* AlCu₂GaS₄ (#82), Vac_Al⁰, 32-atom supercell: PBE+D4 computed widest gap near the Fermi level 1.269 eV, computed gap between filled and empty levels 0.000 eV